When Cu2NiSr [R3m] is calculated with HSE06 hybrid DFT, the lowest zone-centre optic mode frequency (negative when imaginary) is 62.99 cm⁻¹.
We ran rVV10 on CClF3 [Cmc21] (at 2 GPa) and found that its lowest zone-centre optic mode frequency (negative when imaginary) is 48.34 cm⁻¹.
We ran r2SCAN meta-GGA on AgCo3NbNi [R3m] (ε_biax = +1.5% in the (0001) plane, all other strains zero) and found that its lowest zone-centre optic mode frequency (negative when imaginary) is 114.7 cm⁻¹.
When TaRu2 [P63/mmc] is calculated with DFT (PBEsol), the lowest zone-centre optic mode frequency (negative when imaginary) is -44.91 cm⁻¹.
When CaFePtSi2 [I-4m2] is calculated with DFT (PBEsol), the lowest zone-centre optic mode frequency (negative when imaginary) is 165.5 cm⁻¹.
We ran r2SCAN+D3(BJ) on InGa3Te2Se2 [R3m] and found that its lowest zone-centre optic mode frequency (negative when imaginary) is 17.99 cm⁻¹.
We ran MACE-MPA-0 (machine-learned potential) on Cd4SSe4Zn [Imm2] and found that its lowest zone-centre optic mode frequency (negative when imaginary) is 33.03 cm⁻¹.
When LuNaS2 [R-3m] ((0001) in-plane biaxial strain of -1.5%) is calculated with DFT (PBEsol), the lowest zone-centre optic mode frequency (negative when imaginary) is 124.2 cm⁻¹, the average ε∞ is 5.591, the static refractive index n(0) averaged over directions is 2.365 and the birefringence (ne − no) is -0.349.
We ran PET-OMat-S (machine-learned potential) on Pd2ZnAl [P4/mmm] and found that its lowest zone-centre optic mode frequency (negative when imaginary) is 96.84 cm⁻¹.
When CuTiW [P4/nmm] is calculated with EAM (force field), the lowest zone-centre optic mode frequency (negative when imaginary) is 99.78 cm⁻¹.
When spinel In2MgSe4 is calculated with DFT (PBEsol), the lowest zone-centre optic mode frequency (negative when imaginary) is 36.66 cm⁻¹, the lattice thermal conductivity (κxx + κyy + κzz)/3 at 300 K is 3.090 W/(m K) and the isotropic average of the lattice thermal conductivity tensor at 300 K in the absence of isotopic disorder is 3.104 W/(m K).
We ran DFT (PBEsol) on Sc4PSe3 [Pm-3m] (+2% biaxial strain in the (111) plane) and found that its lowest zone-centre optic mode frequency (negative when imaginary) is 72.23 cm⁻¹.
When Hg7STe6 [R-3m] is calculated with r2SCAN meta-GGA, the lowest zone-centre optic mode frequency (negative when imaginary) is -97.83 cm⁻¹.
When Bi4Hf3Y4Zr [C2/m] is calculated with PET-OMat-S (machine-learned potential), the lowest zone-centre optic mode frequency (negative when imaginary) is 31.95 cm⁻¹.
We ran MACE-MPA-0 (machine-learned potential) on Li3Nb4 [P6/mmm] and found that its lowest zone-centre optic mode frequency (negative when imaginary) is 41.53 cm⁻¹.
We ran DFT (PBEsol) on CuFr5O2Po [P4/mmm] (+1.5% [110] uniaxial strain) and found that its lowest zone-centre optic mode frequency (negative when imaginary) is 25.02 cm⁻¹.
We ran DFT (PBEsol) on C3HfNb2 [P-3m1] and found that its lowest zone-centre optic mode frequency (negative when imaginary) is 96.52 cm⁻¹.
We ran r2SCAN meta-GGA on CoGe [Pnma] (ε_biax = -3% in the (010) plane, all other strains zero) and found that its lowest zone-centre optic mode frequency (negative when imaginary) is 120.2 cm⁻¹.
We ran PET-OMAD-S+D3(BJ) (machine-learned potential) on CsMgAgS2 [Cmme] (+1.5% biaxial strain in the (010) plane) and found that its lowest zone-centre optic mode frequency (negative when imaginary) is 31.30 cm⁻¹.
We ran DFT (PBEsol) on MoP2 [C2/m] (at 12 GPa) and found that its lowest zone-centre optic mode frequency (negative when imaginary) is 192.2 cm⁻¹.
When CdS3TeZn3 [P3m1] (+1.5% [1-100] uniaxial strain) is calculated with HSE06 hybrid DFT, the lowest zone-centre optic mode frequency (negative when imaginary) is 40.40 cm⁻¹.
We ran PET-OMAD-S+D3(BJ) (machine-learned potential) on Cd7MgSSe7 [P3m1] (ε_biax = -1.5% in the (0001) plane, all other strains zero) and found that its lowest zone-centre optic mode frequency (negative when imaginary) is 13.81 cm⁻¹.
When B3CMo6 [Amm2] (ε_biax = -1.5% in the (001) plane, all other strains zero) is calculated with r2SCAN meta-GGA, the lowest zone-centre optic mode frequency (negative when imaginary) is 134.1 cm⁻¹.
When AlAs3In3N [Cm] is calculated with r2SCAN meta-GGA, the lowest zone-centre optic mode frequency (negative when imaginary) is 43.11 cm⁻¹.